Computed values

## 4H-SiC (P63mc), Cr_Si, 4H phase, Si h-site, charge q = 0, 2 unpaired spins, defect density 1e20 cm⁻³, isotropic average
HSE06 (partly with r2SCAN force constants) + T-matrix and Boltzmann transport results
remark: the same calculation in r2SCAN missed its lab check; leaves out scattering by the defect's spin or reorientation; from a small supercell, whose images affect the defect strongly
kL (T = 300 K, boundary scattering length 20 nm): 26.7 W/mK
kL (T = 300 K, boundary scattering length 100 nm): 60.5 W/mK
kL (T = 300 K, boundary scattering length 1000 nm): 124 W/mK